Ga substituting for Hf near the a-HfO2/a-InGaZnO4 interface, 2.0 Å from interface 2 in a-HfO2, coordinated by 6 O by HISS (remark: one site in one model; shallow levels aren't counted) → stable charge state at the a-InGaZnO4 VBM 1 e, stable charge q with the Fermi energy at the amorphous InGaZnO4 conduction-band edge -1 e
O vacancy near the amorphous SiO2/amorphous InGaZnO4 interface, 5.6 Å into the a-SiO2 from interface 2 by HSE (remark: one site in one model; shallow levels aren't counted) → stable charge state at the a-InGaZnO4 VBM 2 e, stable charge q with the Fermi energy at the amorphous InGaZnO4 conduction-band edge 0.00 e